DFT results

| Crystal | Space group | Case | Theory | Average DOS within approximately ±0.2 eV of the Fermi level [states/eV per atom] | Average Fermi velocity [10⁵ m/s] |
|---|---|---|---|---|---|
| ZrMoN2 | R-3m | +1.5% [1-100] uniaxial strain | LDA | 0.565 | 4.491 |
| rock salt zirconium(III) nitride | Fm-3m | - | WC | 0.327 | 10.33 |